Formula & Symmetry & Theory & Volumetric mass density [g/cm3] & Energy of cohesion [eV atom⁻¹] \\
\hline
CsZrBr3 & P-6m2 & r²SCAN+rVV10 & 4.74 & 3.89 \\